First-principles data

Within PBEsol ΔSCF on r²SCAN+rVV10 geometries, a surface Ni atom (bonded to H and 4 Si, and to Si of the adsorbate; 0.2 Å above the adsorbate-free surface's top heavy atom) beside intact adsorbed SiH3(NEt2) on clean (010) face of orthorhombic NiSi (Pnma, shortest axis b) (adsorbed at an areal density of 0.89/nm²) (remark: its lab check passed, but had no case like this; the thin slab distorts; the surface is metastable, as it has a lower form) is found to have a core-level Ni 2p3/2 binding-energy shift (relative to the substrate's own line) of 0.01 eV.
A Ni atom (in C10H10Ni; bonded to 8 C) of reacted NiCp2 (inserted into a surface Si-Si bond) on Si(100)-(2×1), with one OH and one H on each dimer, and every OH on the same side of the row (coverage 0.85 per nm²) was studied in HSE06 ΔSCF on r²SCAN+rVV10 geometries (remark: not checked against measurements; the surface is metastable, as it has a lower form; other products may be lower; less sure for a transition metal in a compound), where its core-level Ni 2p3/2 binding-energy shift (relative to Ni bonded to 4 C in gaseous Ni(CO)4) equals -3.20 eV.